We ran DFT-r2SCAN on the (112̄0) face of Ga₂Pt₂SrBa (space group P3̄m1, No. 164) (thickness t = 6.5 Å) and found that its average nearest-neighbor distance is 2.734 angstrom, its height difference between the highest and lowest nuclei in the film is 4.818 angstrom and its shortest interatomic distance is 2.399 angstrom.
When the (001) face of Co₂Mn₅ (space group C2/c, No. 15) (thickness t = 12.4 Å) is calculated with DFT-PBEsol (remark: doubtful), the average nearest-neighbor distance is 2.355 angstrom, the height difference between the highest and lowest nuclei in the film is 11.97 angstrom and the shortest interatomic distance is 2.312 angstrom.
We ran r2SCAN+D3(BJ) on a sheet of RuCuBr₆ (space group C2/m, No. 12) (2-layer-thick film) and found that its average nearest-neighbor distance is 2.417 angstrom, its geometric thickness (center to center of the outermost atoms) is 8.842 angstrom and its average layer-to-layer distance is 5.475 angstrom.
When the (001) face of Mo₂WSi₆ (space group Fmmm, No. 69) (thickness t = 6.8 Å) is calculated with DFT-r2SCAN, the average nearest-neighbor distance is 2.541 angstrom, the height difference between the highest and lowest nuclei in the film is 4.532 angstrom and the shortest interatomic distance is 2.521 angstrom.
We ran DFT-HSE06 on the (101̄1) face of Be₂CaP₂ (space group P3̄m1, No. 164) (thickness t = 8.7 Å) and found that its average nearest-neighbor distance is 2.299 angstrom, its height difference between the highest and lowest nuclei in the film is 6.437 angstrom and its shortest interatomic distance is 2.066 angstrom.
When the (11-20) surface of SrPdSb (space group P63/mmc) (11.2 Å film) is calculated with DFT-r2SCAN, the average nearest-neighbor distance is 2.827 angstrom, the height difference between the highest and lowest nuclei in the film is 9.397 angstrom and the shortest interatomic distance is 2.550 angstrom.
When the (110) surface of Ti4RuFe3 (space group P4/mmm) (6.3 Å film) is calculated with DFT-r2SCAN (remark: doubtful), the average nearest-neighbor distance is 2.562 angstrom, the height difference between the highest and lowest nuclei in the film is 4.405 angstrom and the shortest interatomic distance is 2.544 angstrom.
We ran DFT-r2SCAN on the (110) face of Mg₄Ca₅Sr (space group P4/mmm, No. 123) (thickness t = 5.6 Å) and found that its average nearest-neighbor distance is 3.392 angstrom, its height difference between the highest and lowest nuclei in the film is 4.091 angstrom and its shortest interatomic distance is 3.272 angstrom.